{"compound": "ordered Zr0.75Ti0.25Ni2", "space_group": "Immm, #71", "method": "PET-OMat-S (machine-learned potential)", "shear modulus (Hill average) [GPa]": 39.09, "Young's modulus (Hill average) [GPa]": 107.9, "highest zone-centre vibration of the computed cell [cm⁻¹]": 247.9, "Poisson's ratio (Hill average)": 0.380, "longitudinal speed of sound in a polycrystal [km/s]": 5.068, "transverse speed of sound in a polycrystal [km/s]": 2.233}
{"compound": "Zr2AlN", "space_group": "C2/m, #12", "method": "PET-OMat-S (machine-learned potential)", "shear modulus (Hill average) [GPa]": 64.00, "Young's modulus (Hill average) [GPa]": 163.4, "Poisson's ratio (Hill average)": 0.276, "longitudinal speed of sound in a polycrystal [km/s]": 6.092, "transverse speed of sound in a polycrystal [km/s]": 3.386, "elastic Debye temperature [K]": 440.0}